Compound & System & Method & Remark & Co 2p3/2 binding energy (referenced to the Fermi level, calibrated to one measured line) [eV] \\
\hline
pristine TiN (100) facet & Co atom (in C6H5CoO; bonded to 6 C, and to Ti of the surface) of the adsorbed product of the step CoCp(CO)2 → Co(C5H5)(CO)* + CO*, 0.86 nm⁻² coverage & PBEsol ΔSCF on r2SCAN+rVV10 geometries & its lab check passed, but had no case like this; its calibration, in a metal, may not carry over; the product may have lower forms; less sure for a transition metal in a compound & 778.73 \\